Simulation summary

Formula, Space group, Case, Theory, Remark, Result
TaMo4N5, No. 38, -, r²SCAN, -, unit cell dimension a 2.851 Å; b 2.878 Å; c lattice constant 24.91 Å
Sc3InAl3N7, No. 8, "lead dopant on a scandium site (Pb_Sc) (site 3 of 3), 1 out of 9", r²SCAN, "doubtful: the cells may differ in a second way, such as a distortion that only some of them made, so their differences needn't come from the stated change", "unit cell dimension a 9.592 Å; b 4.553 Å; c lattice constant 6.878 Å; ⟨dNN⟩ (dopant site, 6-fold coordination) 2.393 Å; relative variation of the volume per atom 3.246 %"
RuIr2NiAl4, P4mm, "Pt substituting for Ir (14-fold site), 1 in 8", r²SCAN, -, "unit cell dimension a 2.990 Å; c lattice constant 11.65 Å; ⟨dNN⟩ (dopant site, 14-fold coordination) 2.767 Å; relative variation of the volume per atom 0.452 %"
BaVNiAs2, No. 119, -, GGA-PBEsol, -, unit cell dimension a 3.961 Å; c lattice constant 12.90 Å; volumetric mass density 6.512 g/cm³; average nearest-neighbor distance 2.591 Å; minimum atomic pair distance r_min 2.395 Å
HfI4, No. 13, -, HSE06+D3, -, unit cell dimension a 7.400 Å; b 8.688 Å; c lattice constant 7.091 Å; lattice parameter β (conventional cell) 107.6 degrees
SrAg2AlSe4, No. 23, -, r²SCAN, -, unit cell dimension a 7.049 Å; b 7.124 Å; c lattice constant 7.873 Å; volumetric mass density 5.429 g/cm³; average nearest-neighbor distance 2.545 Å; minimum atomic pair distance r_min 2.387 Å
TaTiAl2, No. 123, -, r²SCAN, -, unit cell dimension a 2.816 Å; c lattice constant 24.70 Å; volumetric mass density 7.194 g/cm³; average nearest-neighbor distance 2.816 Å; average bond length from Ta to its 12 closest atoms 2.860 Å
TiCo2Al2, R3m, "Mn substituting for Co (next to 6 Al and 6 Co), 1 in 14", GGA-PBEsol, -, "unit cell dimension a 2.738 Å; c lattice constant 30.24 Å; ⟨dNN⟩ (dopant site, 12-fold coordination) 2.617 Å; relative variation of the volume per atom 0.610 %"
BiSbSe3, Pmn21, "Ti substituting for Bi (5-fold site), 1 in 8", r2SCAN+D3(BJ), -, "unit cell dimension a 4.060 Å; b 12.06 Å; c lattice constant 11.49 Å; ⟨dNN⟩ (dopant site, 5-fold coordination) 2.551 Å; relative variation of the volume per atom 0.001 %"
RbSnSe2S, No. 2, -, r²SCAN, -, unit cell dimension a 6.923 Å; b 7.285 Å; c lattice constant 7.927 Å
BaMgO2, P3121, -, HSE, -, unit cell dimension a 5.894 Å; c lattice constant 6.740 Å; volumetric mass density 4.757 g/cm³; average nearest-neighbor distance 2.129 Å; average bond length from Ba to its 4 closest atoms 2.690 Å
Mo3ScCo8, No. 5, well-separated dopants, r²SCAN, doubtful, unit cell dimension a 10.04 Å; b 8.755 Å; c lattice constant 6.936 Å; minimum distance between the two scandium atoms 3.641 Å